hybrid DFT (HSE06) predicts that LiAsO3 in Fddd has a calculated energy band gap of 5.38 eV.
Measurements on AlCuSe2 (I-42d) find a band gap of 2.72 eV (298 K, direct). DD-RSH-CAM with spin-orbit coupling predicts that chalcopyrite AlCuSe2 has a calculated energy band gap of 2.97 eV.
DFT (r2SCAN) gives ScFe2B2 in I4/mmm (no spin) a calculated energy band gap of 0.00 eV.
hybrid DFT (HSE06) gives BiTlO2Br2 in Pmmn, No. 59 a calculated energy band gap of 1.79 eV.
hybrid DFT (HSE06) predicts that BaSrHg2O4 (barium strontium mercury oxide) in Pnnm, No. 58 has a calculated energy band gap of 3.97 eV.
Experiment gives La7Ni3 (P63mc) a band gap of 0 eV (hexagonal, a metal, no gap). DFT (r2SCAN) gives intermetallic La7Ni3 in P63mc, No. 186 a calculated energy band gap of 0.00 eV.
As measured, CuTe2Cl (P21/c) has an optical gap of 1.2 eV (single crystal, 298 K, spectral reflectance). hybrid DFT (HSE06) gives CuTe2Cl in P21/c, No. 14 a calculated energy band gap of 1.19 eV.
hybrid DFT (HSE06) gives TlCaI3 (thallium calcium iodide) in Cmcm, No. 63 a calculated energy band gap of 4.06 eV.
r2SCAN+U predicts that Fr5Co2O7 in Fmm2 has a calculated energy band gap of 0.96 eV.
In experiments on In2Se3 (P61), the band gap is 1.81 eV (γ). DFT (r2SCAN) predicts that gamma-In2Se3 has a calculated energy band gap of 1.56 eV.
DFT (r2SCAN) gives LiLaO2 (lithium lanthanum oxide) in I41/amd, No. 141 a calculated energy band gap of 3.39 eV.
DFT (PBEsol) gives KHgAuC3N3 in C2/m, No. 12 a calculated energy band gap of 2.66 eV.